tetragonal TiAl (titanium aluminide) (P4/mmm), CuAu-type (L1_0) structure, tension along [001] under constant 2 GPa triaxial (hydrostatic) tension, other stress components relaxed, stress and strain taken from the hydrostatic reference
functional: r2SCAN
remark: past the first instability in r2SCAN
d(Ti–Al) of the most stretched bond at tensile strain ε = 20%: 3.110 Å
d(Ti–Al) of the most stretched bond at tensile strain ε = 22.5%: 3.148 Å
d(Ti–Al) of the most stretched bond at tensile strain ε = 25%: 3.187 Å
d(Ti–Al) of the most stretched bond at tensile strain ε = 27.5%: 3.226 Å
d(Ti–Al) of the most stretched bond at tensile strain ε = 30%: 3.266 Å
d(Ti–Al) of the most stretched bond at tensile strain ε = 32.5%: 3.306 Å